Computed values

- Co at the Σ5 symmetric tilt grain boundary with [001] tilt axis and (310) GB plane in bcc Nb, substituting for Nb 1.8 Å from the boundary plane, one solute atom per 0.86 nm²: DFT-r2SCAN (remark: this method missed its lab check; the two sides sheared, so it depends on the coverage) segregation energy from a substitutional site in bulk Nb (negative if bound) -0.42 eV